HSE06 run on In3S2 in C2/m finished: calculated minimum direct band gap = 1.41 eV